Within r2SCAN+rVV10, orthorhombic Ta₄SiTe₄ (space group Pbam, No. 55) is found to have a mean Bader charge (Ta) of 1.02 e, a mean Bader charge (Si) of -1.18 e and a mean Bader charge (Te) of -0.72 e.

Within r2SCAN meta-GGA, monoclinic Pd₄La₁₁Ge₆ (space group C2/m, No. 12) is found to have a mean Bader charge (La) of 1.29 e, a mean Bader charge (Pd) of -1.09 e and a mean Bader charge (Ge) of -1.64 e.

monoclinic VSn₂Ba₃O₉ (space group C2/m, No. 12) was studied in r2SCAN+U, where its mean Bader charge (Ba) equals 1.58 e, its mean Bader charge (Sn) equals 2.57 e, its mean Bader charge (V) equals 2.22 e and its mean Bader charge (O) equals -1.34 e.

Within r2SCAN+U, triclinic Fe₂MgSbO₆ (space group P1, No. 1) is found to have a mean Bader charge (Mg) of 1.77 e, a mean Bader charge (Fe) of 1.69 e, a mean Bader charge (Sb) of 3.03 e and a mean Bader charge (O) of -1.36 e.

cubic AuLaBa₂O₆ (space group Fm3̄m, No. 225) was studied in r2SCAN meta-GGA, where its mean Bader charge (Ba) equals 1.60 e, its mean Bader charge (La) equals 2.07 e, its mean Bader charge (Au) equals 1.72 e and its mean Bader charge (O) equals -1.16 e.

Within r2SCAN meta-GGA, tetragonal Ti₂Ca₂SrO₇ (space group I4/mmm, No. 139) is found to have a mean Bader charge (Sr) of 1.63 e, a mean Bader charge (Ca) of 1.60 e, a mean Bader charge (Ti) of 2.33 e and a mean Bader charge (O) of -1.35 e.

orthorhombic MnRaF₅ (space group P2₁2₁2₁, No. 19) was studied in r2SCAN+U, where its mean Bader charge (Ra) equals 1.80 e, its mean Bader charge (Mn) equals 2.03 e and its mean Bader charge (F) equals -0.76 e.

monoclinic Ag₄Ca₅ (space group C2/m, No. 12) was studied in r2SCAN meta-GGA, where its mean Bader charge (Ca) equals 1.29 e and its mean Bader charge (Ag) equals -1.62 e.

Within r2SCAN+U, monoclinic CeNa₃I₆ (space group C2, No. 5) is found to have a mean Bader charge (Na) of 0.87 e, a mean Bader charge (Ce) of 1.88 e and a mean Bader charge (I) of -0.75 e.

Within r2SCAN meta-GGA, K4Tl3AuO8 (space group C2/m) is found to have a mean Bader charge (K) of 0.83 e, a mean Bader charge (Tl) of 1.48 e, a mean Bader charge (Au) of 1.12 e and a mean Bader charge (O) of -1.11 e.

orthorhombic AlRu₃Sc₂ (space group Cmmm, No. 65) was studied in r2SCAN meta-GGA, where its mean Bader charge (Sc) equals 1.48 e, its mean Bader charge (Ru) equals -1.54 e and its mean Bader charge (Al) equals 1.66 e.

Within r2SCAN meta-GGA, Cd(HF2)2 (space group Fddd) is found to have a mean Bader charge (Cd) of 1.58 e, a mean Bader charge (H) of 0.74 e and a mean Bader charge (F) of -0.77 e.

Within r2SCAN meta-GGA, Sr2Ag3Sn2 (space group C2/m) is found to have a mean Bader charge (Sr) of 1.36 e, a mean Bader charge (Ag) of -0.50 e and a mean Bader charge (Sn) of -0.62 e.

Within r2SCAN meta-GGA, orthorhombic ZnCo₆Ti₅ (space group Immm, No. 71) is found to have a mean Bader charge (Ti) of 1.35 e, a mean Bader charge (Co) of -1.11 e and a mean Bader charge (Zn) of -0.07 e.

hexagonal Tl₉Cs₅ (space group P6̄2m, No. 189) was studied in r2SCAN meta-GGA, where its mean Bader charge (Cs) equals 0.66 e and its mean Bader charge (Tl) equals -0.37 e.

tetragonal GaMg₂Ca (space group P4/nmm, No. 129) was studied in r2SCAN meta-GGA, where its mean Bader charge (Ca) equals 1.32 e, its mean Bader charge (Mg) equals 0.74 e and its mean Bader charge (Ga) equals -2.79 e.

cubic AlRuNiHf (space group F4̄3m, No. 216) was studied in r2SCAN meta-GGA, where its mean Bader charge (Hf) equals 1.58 e, its mean Bader charge (Ni) equals -0.96 e, its mean Bader charge (Ru) equals -2.16 e and its mean Bader charge (Al) equals 1.54 e.

Within r2SCAN+rVV10, monoclinic MgCa₃P (space group P2₁/m, No. 11) is found to have a mean Bader charge (Ca) of 1.26 e, a mean Bader charge (Mg) of -1.58 e and a mean Bader charge (P) of -2.20 e.

Within r2SCAN meta-GGA, trigonal SnCaGe (space group P3m1, No. 156) is found to have a mean Bader charge (Ca) of 1.39 e, a mean Bader charge (Sn) of -0.37 e and a mean Bader charge (Ge) of -1.02 e.

orthorhombic Ag₅PTe₂Se₄ (space group Amm2, No. 38) was studied in r2SCAN+rVV10, where its mean Bader charge (Ag) equals 0.29 e, its mean Bader charge (P) equals 0.50 e, its mean Bader charge (Te) equals -0.19 e and its mean Bader charge (Se) equals -0.40 e.

tetragonal Zn₄RhNi₂ (space group I4/mmm, No. 139) was studied in r2SCAN meta-GGA, where its mean Bader charge (Ni) equals -0.23 e, its mean Bader charge (Rh) equals -0.72 e and its mean Bader charge (Zn) equals 0.29 e.

Within r2SCAN meta-GGA, monoclinic RhNa₃O₄ (space group P2/c, No. 13) is found to have a mean Bader charge (Na) of 0.86 e, a mean Bader charge (Rh) of 1.74 e and a mean Bader charge (O) of -1.08 e.

monoclinic Be₂RbP₃O₁₀ (space group C2/c, No. 15) was studied in r2SCAN meta-GGA, where its mean Bader charge (Rb) equals 0.92 e, its mean Bader charge (Be) equals 1.78 e, its mean Bader charge (P) equals 3.89 e and its mean Bader charge (O) equals -1.61 e.

cubic GaMgScLa (space group F4̄3m, No. 216) was studied in r2SCAN meta-GGA, where its mean Bader charge (La) equals 0.85 e, its mean Bader charge (Sc) equals 1.21 e, its mean Bader charge (Mg) equals -0.02 e and its mean Bader charge (Ga) equals -2.04 e.